Computed values

IrPt (space group P-3m1), SL with (m, n) = (3, 3) by PBEsol -> ρλ figure of merit for c-axis transport 7.417 10⁻¹⁶ Ω m²
AgIr (space group P4/mmm), SL with (m, n) = (3, 3) by PBE -> ρλ figure of merit for c-axis transport 14.66 10⁻¹⁶ Ω m²
NiIr (space group P4/mmm), SL with (m, n) = (1, 1) by PBE -> ρλ figure of merit for c-axis transport 5.165 10⁻¹⁶ Ω m²
RuIr (space group P4/mmm), SL with (m, n) = (1, 1) by LDA (VWN) -> ρλ figure of merit for c-axis transport 4.156 10⁻¹⁶ Ω m²
TaMo (space group P4/nmm), SL with (m, n) = (2, 2) by PBEsol -> ρλ figure of merit for c-axis transport 7.834 10⁻¹⁶ Ω m²